{"compound": "SnZnO2", "space_group": "Pm, No. 6", "system": "(0 1 0) surface, 8.5 Å film", "method": "DFT-PBEsol", "ionization potential (IP) [eV]": 4.57}
{"compound": "2H-WTe2", "space_group": "P63/mmc, No. 194", "system": "two-dimensional structure, 4 layers", "method": "rev-vdW-DF2", "ionization potential (IP) [eV]": 4.84}
{"compound": "RbNiBr3", "space_group": "P63/mmc, No. 194", "system": "(10-10) surface, 12.5 Å film", "method": "r²SCAN+rVV10", "remark": "not the ground state", "ionization potential (IP) [eV]": 5.38}
{"compound": "PdCuBr6", "space_group": "C2/m, No. 12", "system": "two-dimensional structure, 2 layers", "method": "r²SCAN+D3(BJ)", "ionization potential (IP) [eV]": 6.56}
{"compound": "SrOs2O6", "space_group": "P-31m, No. 162", "system": "(11-20) surface, 10.6 Å film", "method": "DFT-r2SCAN", "remark": "doubtful: the cells may differ in a second way, such as a distortion that only some of them made, so their differences needn't come from the stated change", "ionization potential (IP) [eV]": 4.69}
{"compound": "InSbTe3", "space_group": "Pnma, No. 62", "system": "two-dimensional structure, 1 layer", "method": "r²SCAN+D3(BJ)", "ionization potential (IP) [eV]": 5.04}
{"compound": "Ge3SSeTe", "space_group": "Cm, No. 8", "system": "(0 1 0) surface, 5.9 Å film", "method": "HSEsol", "ionization potential (IP) [eV]": 5.05}
{"compound": "Cs2MnCl6", "space_group": "Fm-3m", "system": "(110) surface, 3.6 Å film", "method": "DFT-PBEsol", "ionization potential (IP) [eV]": 6.62}
{"compound": "orthorhombic KCN", "space_group": "Pmmn, No. 59", "system": "(0 0 1) surface, 10.5 Å film", "method": "DFT-r2SCAN", "ionization potential (IP) [eV]": 6.67}
{"compound": "AuBiO2", "system": "(001) film, about 12 Å thick (on the ordered crystal's own axes), with Sb for the outermost Bi", "method": "DFT (LDA)", "ionization potential (IP) [eV]": 5.46}
{"compound": "ZnO", "space_group": "I4cm", "system": "(110) surface, 13.5 Å film", "method": "DFT-HSE06", "ionization potential (IP) [eV]": 6.82, "measured": "ZnO (P63mc): ionisation energy 8 eV (approximate)"}
{"compound": "Pb2O3", "space_group": "P21/c, No. 14", "system": "(0 0 1) surface, 14.4 Å film", "method": "HISS", "ionization potential (IP) [eV]": 6.54}
{"compound": "In5NP3As", "space_group": "R3m, No. 160", "system": "(11-20) surface, 8.1 Å film", "method": "DFT-r2SCAN", "ionization potential (IP) [eV]": 5.42}
{"compound": "CaLaPTe", "space_group": "R3m, No. 160", "system": "(11-20) surface, 10.8 Å film", "method": "DFT-r2SCAN", "ionization potential (IP) [eV]": 3.97}
{"compound": "Th2S2SeH2", "system": "two-dimensional structure", "method": "DFT-HSE06", "ionization potential (IP) [eV]": 7.84}
{"compound": "YScO3", "space_group": "R-3, No. 148", "system": "(10-11) surface, 18.2 Å film", "method": "DFT-PBEsol", "ionization potential (IP) [eV]": 4.69}